Simulation summary

At the r2SCAN meta-GGA level, an O atom (of a hydroxyl; neighbours In at 2.18 Å (which has 6 O), In at 2.21 Å (6 O), In at 2.44 Å (6 O); H at 0.994 Å; 0.99 Å from the defect) at interstitial H (charge +1; as a hydroxyl; nearest metals Zn at 2.2 Å, In at 2.4 Å, In at 2.6 Å, Ga at 2.6 Å and In at 2.9 Å) in In-Ga-Zn oxide (amorphous, 3:1:1 metal atomic ratio) (remark: not checked against measurements; a learned potential made the glass; without the cell's charged background, about 0.2 eV higher per unit of positive charge; with the core hole its sign may differ) shows an initial-state oxygen 1s core-electron binding energy minus its mean value in the film without defects of 0.58 eV and an O 1s binding energy shift in the initial-state approximation, relative to the same atom without the defect of 1.24 eV.
According to r2SCAN meta-GGA, an O atom (bonded to 4 In; 2.98 Å from the defect) at interstitial H (charge -1; as H on metal; nearest metals In at 1.9 Å, In at 2.0 Å, Zn at 2.9 Å, In at 3.1 Å and In at 3.1 Å) in a-InZnO (In:Zn = 2:1) (remark: not checked against measurements; a learned potential made the glass; usually not the lowest form at this charge; without the cell's charged background, about 0.2 eV higher per unit of positive charge; with the core hole its sign may differ) has an initial-state oxygen 1s core-electron binding energy minus its mean value in the film without defects of 0.07 eV and an O 1s binding energy shift in the initial-state approximation, relative to the same atom without the defect of -0.20 eV.